Relaxed structures from a DFT study of Au on B's site at the As core of the 90° Shockley partial in BAs (F-43m)

They can include metastable forms and reference structures, such as a clean host or a free molecule. Learned potentials proposed many of the starting structures, and made any amorphous part.

The defect in the dipole's cell (As288AuB287), relaxed in r2SCAN:
576
Lattice="16.5858 -16.6472 0.0114 18.557 16.6472 -0.0169 0 0 13.5337" pbc="T T T"
As 17.323 -14.202 0.033
B 19.236 -13.491 0.03
As 13.27 -11.448 0.016
As 19.149 -11.418 0.02
B 15.227 -10.742 0.021
B 21.068 -10.699 0.014
As 9.278 -8.667 0.015
As 15.2 -8.655 0.016
As 21.044 -8.643 0.01
B 17.161 -7.964 0.016
As 17.187 -5.885 0.015
As 23.002 -5.908 0.004
B 24.949 -5.261 0.017
B 7.26 -5.162 0.01
B 13.267 -5.173 0.011
B 19.153 -5.196 0.012
As 30.67 -3.263 0.008
As 25 -3.206 0.035
As 7.193 -3.067 0.005
As 13.349 -3.084 0.013
As 19.245 -3.121 0.012
B 3.219 -2.423 0.03
B 15.364 -2.415 0.015
B 21.219 -2.434 0.005
As 21.418 -0.359 -0.001
As 32.352 -0.388 0.006
As 15.583 -0.34 0.029
B 17.571 0.349 0.017
B 30.382 0.267 -0.005
As 17.797 2.422 0.014
As 29.946 2.351 0.003
As 6.485 2.493 0.01
As 12.065 2.549 0.023
B 19.784 3.119 0.013
B 25.769 3.09 0.005
B 31.903 3.112 0.01
B 14.001 3.171 0.01
As 14.081 5.221 0.004
As 19.89 5.196 0.009
As 25.818 5.188 0.015
B 16.024 5.895 0.007
B 21.869 5.885 0.009
B 27.826 5.854 0.001
As 16.06 7.954 0.006
As 21.904 7.972 0.006
B 12.198 8.622 -0.005
B 17.999 8.656 0.005
B 23.872 8.67 0.005
As 12.194 10.661 -0.003
As 17.983 10.727 0.005
As 23.859 10.767 0.001
B 14.121 11.342 -0.002
B 19.919 11.435 0.005
As 19.843 13.511 0.01
B 15.956 14.165 0.003
B 26.946 -2.63 0.112
As 2.994 -0.331 0.08
B 1.004 0.358 0.056
B 6.738 0.397 0.083
B 11.605 0.566 0.297
As 27.262 -0.652 0.549
B 9.95 0.562 0.993
As 9.321 2.542 1.53
As 10.308 -2.999 1.594
As 29.508 -0.59 1.624
B 7.361 5.963 1.645
As 14.389 -14.219 1.715
B 16.319 -13.502 1.719
As 16.227 -11.428 1.712
As 22.035 -11.394 1.695
B 12.245 -10.785 1.707
B 18.166 -10.73 1.71
As 12.233 -8.669 1.7
As 18.136 -8.657 1.706
As 23.933 -8.65 1.678
B 8.287 -7.953 1.708
B 14.209 -7.968 1.708
B 20.079 -7.959 1.703
B 25.877 -8.013 1.692
As 25.883 -5.984 1.699
As 14.234 -5.872 1.708
As 20.102 -5.893 1.703
As 8.292 -5.827 1.697
B 27.83 -5.381 1.729
B 16.218 -5.193 1.708
B 22.052 -5.213 1.697
B 10.282 -5.12 1.653
As 4.245 -3.094 1.722
As 16.306 -3.111 1.712
As 22.126 -3.144 1.701
B 29.731 -2.623 1.708
B 24.076 -2.483 1.714
B 6.201 -2.359 1.733
B 12.389 -2.353 1.687
B 18.298 -2.425 1.707
As 18.489 -0.35 1.714
As 24.217 -0.393 1.704
B 20.488 0.342 1.702
B 33.227 0.341 1.709
B 14.696 0.361 1.73
As 26.714 2.328 1.711
As 14.902 2.437 1.703
As 20.739 2.416 1.704
As 3.633 2.459 1.715
B 28.847 2.967 1.694
B 16.863 3.121 1.705
B 22.766 3.091 1.704
B 5.512 3.197 1.693
B 11.176 3.297 1.685
As 28.817 5.117 1.689
As 16.968 5.193 1.699
As 22.849 5.184 1.701
As 11.204 5.304 1.688
B 13.144 5.922 1.692
B 18.927 5.891 1.699
B 24.841 5.876 1.713
As 13.164 7.959 1.692
As 18.969 7.968 1.697
As 24.869 7.983 1.701
B 15.097 8.639 1.698
B 20.924 8.669 1.697
As 15.083 10.693 1.7
As 20.912 10.753 1.698
B 17.001 11.412 1.697
B 22.864 11.466 1.697
As 16.928 13.481 1.698
B 18.835 14.2 1.7
As 18.614 16.292 1.711
As 27.842 -3.372 1.766
As 12.732 -0.28 1.769
B 3.961 0.38 1.783
As 6.028 -0.261 1.875
B 26.165 0.297 1.866
As 9.849 -0.231 3.029
B 9.403 -2.296 3.294
B 8.345 3.273 3.252
As 8.327 5.297 3.316
As 17.316 -14.203 3.414
B 19.23 -13.491 3.413
As 13.271 -11.451 3.398
As 19.143 -11.424 3.402
B 15.227 -10.745 3.401
B 21.065 -10.72 3.394
As 9.277 -8.676 3.394
As 15.2 -8.66 3.398
As 21.036 -8.662 3.392
B 11.248 -7.95 3.387
B 17.159 -7.968 3.398
B 22.969 -7.981 3.377
As 17.185 -5.89 3.397
As 22.978 -5.938 3.385
As 11.26 -5.83 3.371
B 24.918 -5.311 3.383
B 13.255 -5.159 3.401
B 19.147 -5.2 3.395
B 7.309 -5.102 3.399
As 24.945 -3.283 3.391
As 30.656 -3.229 3.419
As 13.316 -3.062 3.41
As 19.235 -3.126 3.396
As 7.299 -2.965 3.395
B 26.861 -2.62 3.415
B 3.198 -2.425 3.407
B 15.346 -2.409 3.409
B 21.199 -2.441 3.396
As 21.383 -0.364 3.411
As 32.285 -0.387 3.377
As 2.959 -0.335 3.429
As 15.553 -0.334 3.446
B 17.556 0.35 3.419
B 23.356 0.301 3.419
B 30.274 0.29 3.377
B 0.973 0.357 3.415
B 11.791 0.393 3.446
As 17.795 2.423 3.398
As 23.714 2.37 3.417
As 29.955 2.369 3.375
As 12.029 2.481 3.373
As 6.462 2.558 3.398
B 25.801 3.028 3.424
B 13.978 3.133 3.392
B 19.782 3.119 3.393
B 31.91 3.112 3.382
As 25.831 5.147 3.407
As 14.069 5.198 3.383
As 19.891 5.198 3.389
B 27.83 5.843 3.387
B 16.016 5.881 3.39
B 21.871 5.891 3.389
B 10.25 5.956 3.374
As 16.055 7.944 3.387
As 10.255 7.981 3.381
As 21.912 7.983 3.386
B 12.204 8.607 3.392
B 17.993 8.652 3.389
B 23.884 8.695 3.387
As 12.203 10.635 3.401
As 17.978 10.725 3.388
As 23.885 10.801 3.384
B 14.114 11.362 3.399
B 19.911 11.432 3.388
As 19.831 13.508 3.389
B 15.948 14.172 3.391
As 26.57 -0.6 3.587
B 6.92 0.563 3.695
B 8.566 0.556 4.402
As 9.188 2.522 4.931
As 10.296 -3 5.043
B 7.366 5.95 5.031
As 14.372 -14.221 5.103
B 16.31 -13.51 5.105
As 16.221 -11.434 5.097
As 22.031 -11.388 5.094
B 12.27 -10.752 5.089
B 18.16 -10.737 5.095
As 12.248 -8.653 5.08
As 18.129 -8.664 5.091
As 23.934 -8.656 5.064
B 8.287 -7.961 5.087
B 14.217 -7.96 5.089
B 20.071 -7.972 5.085
B 25.874 -8.001 5.079
As 25.873 -5.97 5.082
As 14.24 -5.871 5.087
As 20.089 -5.909 5.086
As 8.292 -5.837 5.085
B 27.813 -5.331 5.085
B 16.222 -5.193 5.09
B 22.033 -5.239 5.08
B 10.276 -5.122 5.067
As 27.795 -3.297 5.086
As 22.093 -3.183 5.085
As 4.224 -3.11 5.088
As 16.311 -3.116 5.091
B 24.034 -2.578 5.085
B 29.655 -2.52 5.088
B 6.161 -2.362 5.085
B 18.297 -2.425 5.09
B 12.343 -2.349 5.123
As 24.278 -0.55 5.087
As 29.438 -0.427 5.09
As 18.49 -0.35 5.098
B 20.459 0.348 5.091
B 27.52 0.305 5.083
B 33.182 0.34 5.098
B 3.841 0.376 5.13
As 14.887 2.435 5.094
As 20.723 2.42 5.086
As 26.964 2.351 5.08
As 3.627 2.464 5.094
B 16.858 3.116 5.089
B 22.737 3.104 5.083
B 28.934 3.081 5.081
B 5.514 3.214 5.094
B 11.127 3.17 5.061
As 11.178 5.23 5.061
As 16.965 5.19 5.082
As 22.841 5.189 5.08
As 28.867 5.173 5.076
B 13.127 5.878 5.076
B 18.926 5.887 5.082
B 24.836 5.875 5.077
As 13.159 7.923 5.074
As 18.967 7.964 5.079
As 24.867 7.981 5.075
B 15.093 8.623 5.078
B 20.921 8.664 5.078
As 15.086 10.679 5.077
As 20.907 10.747 5.077
B 17 11.413 5.079
B 22.856 11.457 5.074
As 16.932 13.489 5.081
B 18.84 14.202 5.084
As 18.608 16.292 5.095
As 5.794 -0.28 5.176
As 12.502 -0.26 5.245
B 14.581 0.367 5.152
As 8.671 -0.26 6.408
As 26.562 -0.597 6.575
B 9.143 -2.326 6.669
As 23.713 2.369 6.747
B 25.8 3.03 6.736
B 8.342 3.253 6.663
As 25.831 5.149 6.747
As 8.319 5.283 6.718
As 12.201 10.635 6.748
As 17.317 -14.204 6.799
B 19.231 -13.494 6.797
As 13.271 -11.448 6.788
As 19.144 -11.423 6.787
B 15.226 -10.742 6.79
B 21.062 -10.706 6.781
As 9.279 -8.675 6.78
As 15.199 -8.657 6.784
As 21.034 -8.655 6.777
B 11.252 -7.961 6.769
B 17.158 -7.966 6.784
B 22.969 -7.978 6.76
As 17.183 -5.888 6.784
As 22.979 -5.935 6.769
As 11.273 -5.849 6.752
B 24.919 -5.308 6.781
B 7.259 -5.161 6.775
B 13.267 -5.173 6.779
B 19.146 -5.201 6.781
As 24.945 -3.28 6.778
As 30.654 -3.23 6.758
As 7.193 -3.068 6.771
As 13.349 -3.085 6.781
As 19.231 -3.126 6.785
B 26.861 -2.615 6.757
B 3.217 -2.422 6.796
B 15.364 -2.415 6.785
B 21.196 -2.441 6.778
As 21.379 -0.364 6.769
As 32.282 -0.387 6.811
As 2.986 -0.332 6.84
As 15.583 -0.341 6.8
B 17.57 0.348 6.79
B 23.35 0.299 6.757
B 30.272 0.292 6.803
B 0.987 0.357 6.815
B 6.74 0.397 6.848
As 17.795 2.421 6.782
As 29.955 2.371 6.791
As 6.484 2.492 6.776
As 12.065 2.549 6.791
B 19.78 3.118 6.78
B 31.91 3.114 6.785
B 14.002 3.169 6.779
As 14.082 5.217 6.774
As 19.888 5.195 6.774
B 27.83 5.844 6.764
B 10.248 5.938 6.751
B 16.024 5.894 6.773
B 21.867 5.885 6.772
As 10.254 7.971 6.753
As 16.06 7.953 6.77
As 21.904 7.972 6.77
B 12.202 8.604 6.757
B 17.998 8.658 6.77
B 23.869 8.677 6.764
As 17.983 10.729 6.77
As 23.858 10.77 6.765
B 14.112 11.36 6.755
B 19.918 11.436 6.771
As 19.842 13.513 6.775
B 15.945 14.172 6.769
B 11.607 0.566 7.064
B 9.951 0.562 7.759
B 26.163 0.3 8.3
As 9.322 2.542 8.298
As 23.933 -8.649 8.445
B 27.829 -5.376 8.444
B 10.282 -5.119 8.419
As 27.84 -3.366 8.409
As 10.308 -2.998 8.36
As 26.713 2.332 8.448
B 24.841 5.879 8.443
B 7.361 5.964 8.413
As 24.868 7.985 8.448
As 14.39 -14.218 8.49
B 16.32 -13.502 8.489
As 16.228 -11.428 8.481
As 22.035 -11.393 8.463
B 12.245 -10.784 8.477
B 18.166 -10.729 8.478
As 12.233 -8.668 8.468
As 18.136 -8.656 8.474
B 8.287 -7.952 8.469
B 14.21 -7.968 8.477
B 20.08 -7.959 8.471
B 25.877 -8.012 8.461
As 25.883 -5.982 8.462
As 14.234 -5.872 8.477
As 20.103 -5.892 8.472
As 8.292 -5.827 8.461
B 16.218 -5.192 8.478
B 22.053 -5.213 8.463
As 4.245 -3.094 8.487
As 16.306 -3.111 8.484
As 22.126 -3.143 8.468
B 29.73 -2.621 8.47
B 24.075 -2.482 8.457
B 6.202 -2.36 8.498
B 12.39 -2.353 8.454
B 18.298 -2.425 8.483
As 24.215 -0.392 8.469
As 12.732 -0.28 8.538
As 18.49 -0.35 8.492
B 20.488 0.343 8.486
B 33.227 0.341 8.479
B 3.962 0.38 8.543
B 14.697 0.361 8.5
As 14.902 2.436 8.472
As 20.739 2.416 8.469
As 3.633 2.459 8.48
B 28.846 2.968 8.469
B 16.863 3.121 8.473
B 22.767 3.09 8.463
B 5.512 3.197 8.459
B 11.176 3.297 8.453
As 28.817 5.118 8.464
As 16.968 5.193 8.465
As 22.849 5.184 8.458
As 11.204 5.305 8.458
B 13.144 5.922 8.461
B 18.928 5.891 8.465
As 13.164 7.96 8.459
As 18.969 7.968 8.462
B 15.097 8.64 8.458
B 20.925 8.67 8.462
As 15.083 10.694 8.455
As 20.912 10.753 8.463
B 17.001 11.412 8.46
B 22.865 11.466 8.461
As 16.928 13.482 8.46
B 18.835 14.201 8.463
As 18.614 16.293 8.473
As 29.509 -0.587 8.555
As 6.029 -0.261 8.638
As 27.261 -0.64 9.618
As 9.848 -0.23 9.796
B 8.346 3.274 10.019
B 22.983 -7.962 10.144
As 11.26 -5.826 10.137
B 24.95 -5.26 10.148
As 25 -3.203 10.135
B 26.945 -2.619 10.065
B 9.401 -2.297 10.061
As 12.029 2.481 10.141
As 25.818 5.192 10.137
As 8.329 5.3 10.084
B 10.251 5.961 10.143
As 10.255 7.989 10.149
B 23.886 8.689 10.147
As 23.886 10.799 10.148
As 17.323 -14.2 10.181
B 19.236 -13.486 10.18
As 13.271 -11.45 10.169
As 19.149 -11.417 10.169
B 15.228 -10.743 10.17
B 21.072 -10.711 10.162
As 9.277 -8.666 10.159
As 15.202 -8.658 10.166
As 21.046 -8.649 10.159
B 17.163 -7.965 10.166
B 11.248 -7.946 10.154
As 17.19 -5.887 10.166
As 23.002 -5.908 10.15
B 13.256 -5.157 10.168
B 19.155 -5.195 10.165
B 7.309 -5.103 10.164
As 30.671 -3.26 10.169
As 13.316 -3.061 10.178
As 19.25 -3.121 10.17
As 7.299 -2.965 10.161
B 3.2 -2.426 10.172
B 15.346 -2.408 10.179
B 21.223 -2.434 10.169
As 21.424 -0.358 10.183
As 32.354 -0.386 10.182
As 2.968 -0.334 10.189
As 15.555 -0.333 10.217
B 23.43 0.312 10.208
B 30.382 0.268 10.186
B 0.991 0.359 10.173
B 11.79 0.393 10.214
B 17.558 0.351 10.193
As 17.797 2.424 10.166
As 23.722 2.395 10.174
As 29.947 2.352 10.162
As 6.462 2.559 10.164
B 13.978 3.135 10.16
B 19.785 3.12 10.16
B 25.77 3.098 10.154
B 31.904 3.111 10.157
As 14.068 5.201 10.152
As 19.893 5.199 10.155
B 16.017 5.882 10.156
B 21.874 5.891 10.152
B 27.826 5.856 10.15
As 16.054 7.946 10.151
As 21.913 7.982 10.151
B 12.2 8.628 10.152
B 17.994 8.652 10.154
As 12.196 10.664 10.151
As 17.979 10.724 10.152
B 14.123 11.345 10.156
B 19.913 11.431 10.153
As 19.833 13.507 10.154
B 15.958 14.167 10.157
B 6.919 0.564 10.46
B 8.565 0.555 11.169
As 9.189 2.523 11.698
As 12.248 -8.646 11.847
As 23.941 -8.643 11.831
B 25.878 -7.98 11.845
As 25.885 -5.94 11.849
B 22.063 -5.212 11.848
B 10.275 -5.122 11.834
As 10.295 -2.998 11.809
As 26.837 2.565 11.842
B 28.889 3.082 11.847
B 11.127 3.172 11.828
As 11.178 5.233 11.828
As 16.966 5.193 11.849
As 22.841 5.195 11.847
As 28.863 5.185 11.843
B 13.124 5.889 11.842
B 18.928 5.888 11.849
B 24.835 5.879 11.844
B 7.37 5.959 11.798
As 13.154 7.939 11.84
As 18.968 7.964 11.846
As 24.866 7.985 11.842
B 15.094 8.62 11.845
B 20.924 8.663 11.845
As 15.087 10.671 11.844
As 20.908 10.746 11.843
B 17.003 11.406 11.846
B 22.858 11.453 11.841
As 16.937 13.479 11.848
As 14.385 -14.222 11.87
B 16.318 -13.505 11.872
As 16.227 -11.429 11.864
As 22.035 -11.382 11.861
B 12.269 -10.744 11.856
B 18.167 -10.729 11.862
As 18.138 -8.655 11.857
B 8.286 -7.959 11.854
B 14.219 -7.957 11.856
B 20.083 -7.959 11.852
As 14.242 -5.868 11.853
As 20.109 -5.892 11.853
As 8.291 -5.834 11.852
B 27.819 -5.292 11.852
B 16.224 -5.191 11.856
As 27.82 -3.246 11.854
As 4.225 -3.111 11.856
As 16.316 -3.114 11.859
As 22.155 -3.148 11.852
B 29.724 -2.577 11.856
B 24.117 -2.497 11.853
B 6.162 -2.363 11.852
B 18.305 -2.423 11.857
B 12.342 -2.349 11.89
As 24.413 -0.46 11.855
As 29.55 -0.529 11.858
As 5.794 -0.279 11.943
As 18.505 -0.348 11.865
Au 27.061 0.117 11.855
B 20.484 0.348 11.858
B 33.266 0.34 11.864
B 3.843 0.377 11.896
B 14.579 0.368 11.92
As 14.887 2.437 11.86
As 20.73 2.423 11.853
As 3.63 2.467 11.861
B 16.859 3.118 11.856
B 22.743 3.111 11.85
B 5.517 3.218 11.861
B 18.847 14.2 11.851
As 18.654 16.296 11.862
As 12.501 -0.259 12.012
As 8.67 -0.259 13.175
B 9.143 -2.327 13.436
B 8.343 3.255 13.429
B 11.253 -7.958 13.536
B 22.982 -7.96 13.528
As 11.273 -5.846 13.52
B 23.424 0.309 13.501
As 23.72 2.393 13.525
As 8.32 5.286 13.484
B 10.249 5.942 13.515
As 10.254 7.978 13.518
